First-principles data

HSE06 predicts that AsLiRb5Sb (space group R3m) (lattice parameters set to K5LiSbAs values) has a mean distance to the nearest neighbour of 3.128 Å and a mean distance from the Rb site to its first shell of neighbours of 3.796 Å. rVV10 gives C6H10Se6 (space group C2) (at a pressure of 6 GPa) a hole mass (harmonic mean over directions) of 2.133 m_e. r2SCAN gives K2CaH4 (space group I4/mmm) a volume of 20 Å³ per atom. PET-OMat-S (machine-learned potential) predicts that YMnPdGe2 (space group I-4m2) has an energy of formation of -0.6 eV per atom. PBEsol predicts that AlGa4InN6 (space group Cmmm) (uniaxial [001] strain of +0.8%) has a volume of 10 Å³ per atom. LDA gives O8SrTiV2 (space group C2/m) (remark: doubtful: it includes the strain energy of another functional's geometry) an energy of formation of -3.0 eV per atom. B3PW91 gives Br4Cs2F2Ti (space group C2/m) a calculated smallest direct gap of 3.220 eV. SOGGA gives HgPbSe3Sn (space group P21/m) an energy of formation of -0.3 eV per atom. PBEsol+DMFT predicts that Mo2ReTe8V (space group Imm2) (biaxial ε∥ = +1%, (010) plane) has a largest lasting moment of a d shell in the paramagnet of 0.098 μB and a largest instantaneous moment of a d shell of 1.926 μB. HSE03 gives Ge2Hf3 (space group P4/mbm) (at a pressure of 7.5 GPa) a density of states within about 0.2 eV of the Fermi level of 0.535 states/eV per atom. mBEEF predicts that Ca3Ga3Si2SbO14 (space group P321) has a mean electron mass of 0.50 electron masses. r2SCAN predicts that AgInSeTe (space group R3m) has a volume of 31 Å³ per atom. PBEsol+D3 gives C4H5NO3 (space group P212121) a calculated smallest direct gap of 4.106 eV. r2SCAN predicts that indium niobate (space group P2/c) (biaxial ε∥ = -1%, (001) plane) (remark: doubtful) has a hole mass (harmonic mean over directions) of 1.963 m_e. optB88-vdW predicts that F6FeIn (space group R-3m) (remark: not the ground state) has a net moment of 0.3 μB per atom. MACE-MPA-0 (machine-learned potential) gives Hf2Ni12Si7 (space group P-3) an elastic constant C44 of 86.85 GPa, a Poisson's ratio (Hill average) of 0.326, a longitudinal speed of sound in a polycrystal of 5.564 km/s, a transverse speed of sound in a polycrystal of 2.829 km/s and an elastic Debye temperature of 407.2 K.